Calculated properties

| formula | system | functional | remark | minimum non-bonding H···H separation, adsorbate to surface [Å] | largest change in Ta-N bond length on adsorption [Å] |
|---|---|---|---|---|---|
| Ta(NMe2)5 adsorbed on GaN(0001), with NH2 on three in four of the top Ga atoms and NH3 on the rest | coverage 0.95 per nm², intact | r2SCAN+rVV10 | the slab has an unscreened polarization field | 2.15 | 0.010 |